adsorbed Ir(CH2CHCH2)(CO)3 on Ir(111) with preadsorbed O at 7.4 atoms/nm², surface cell area 1.61 nm² | rev-vdW-DF2 (remark: a ligand is bound by another atom than usual; an adsorbed state may be short-lived) | shortest bond from adsorbate Ir to surface Ir: 2.69 Å | minimum bond length from adsorbed-species carbon to surface iridium: 1.98 Å | longest Ir-C bond length in the adsorbate: 2.27 Å | longest C–C bond in the adsorbed species: 1.43 Å | longest C-O bond length in the adsorbate: 1.23 Å | d(Ir–O) in the adsorbate: 2.36 Å